Calculated properties

At the HSE level, ScGaO3 [R-3] shows a calculated band gap of 6.4 eV. According to HSE06@PBE, α-beryllium oxide (ε_[0001] = +1.6%, uniaxial) has a calculated band gap of 9.4 eV. As measured, unstrained BeO (wurtzite, P63mc) has a band gap of 10.5 eV (approximate value). At the RPBE level, Ba2Sn [Pnma] (+4.5% uniaxial strain along [001], other dimensions held) shows a calculated band gap of 0.4 eV. According to GFN1-xTB (tight binding), TaMo3S5Se3 [Pm] (+1.5% [001] uniaxial strain, lateral dimensions fixed) has a calculated band gap of 0.0 eV.